Computed values

formula & system & method & remark & E − E$_{polar}$ [meV per 5-atom cell] \\
\hline
single layer of In$_2$S$_3$ adopting an α-In$_2$Se$_3$-type lattice & at -1% biaxial strain, in a form with sixfold metals and the middle anion centred (AbCaB), on the polar form's lattice & DFT (LDA) & not checked against measurements & -50.01 \\
single layer of Ga$_2$Se$_3$ adopting an α-In$_2$Se$_3$-type lattice & at +1% biaxial strain, in a form that is polar, but stacked as AbBaC, on the polar form's lattice & DFT (PBEsol) & not checked against measurements & 9.04 \\